Calculated properties

## HfO2 (Pca21), N on O's site next to Sr on Hf's site, charge 0, spin 1/2, on the O site with 3 Hf at a mean 2.10 Å, about C1 symmetry, nucleus: O with 1 N at 1.38 Å and 4 Hf at 2.25 to 2.66 Å, 1.38 Å from the atom with the most spin
PBEsol on HSE06 geometries results
remark: the electron may be partly the host's own
isotropic hyperfine parameter a for ¹⁷O: -6.24 MHz
anisotropic ¹⁷O hyperfine coupling constant b (A∥ = a + 2b): -26.7 MHz
¹⁷O quadrupole coupling constant: -10.8 MHz
spin-up minus spin-down electron count in the atom's Voronoi cell: 0.155 electrons